Simulation summary

At the PBE0-1/3 level, NaBe2Zn2P3 [R3m] (R3m order with 50% unlike pairs) (remark: doubtful: it includes the strain energy of another functional's geometry) shows an energy relative to the R-3m ordering with 67% unlike pairs of -18.72 meV per atom.